HSE06 predicts that a Fe interstitial defect in monoclinic tungstic oxide (space group P21/c, monoclinic) (remark: further charges may be stable) has a PL FWHM (300 K, hole capture, initial charge +2) of 0.71 eV.

HSE06 gives the Ge–Si complex (Ge_In–Si_In) in cubic indium sesquioxide a magnetic moment (q = +2) of 0 Bohr magnetons.

r2SCAN with HSE06 band edges predicts that a F-for-O substitution in monoclinic lanthanum zirconium oxide (space group C2/m, monoclinic) (on the 2c site with fractional coordinates (0, 0, 0.5)) (remark: further charges may be stable) has a ZPL for capture of a valence-band hole (initial charge state 0) of 4.90 eV, an E_rel (h⁺ capture at q = 0) of 1.21 eV, an average phonon energy ⟨ħω⟩ for hole trapping at a defect of charge 0 of 65 meV, a lower limit of the Huang-Rhys parameter for hole capture at q = 0 of 18.7, a classical barrier for nonradiative hole capture in charge state 0 of 2.81 eV and a PL band maximum ħω_max for radiative capture of a VBM hole in charge state 0 of 3.69 eV.

HSE06 predicts that an orthorhombic Mg6Sn2Ge(001) slab (space group Immm, orthorhombic) (half a plane of Mg2Ge termination above Mg2Sn, from the bulk band edges) has a VBM depth below vacuum of 3.6 eV.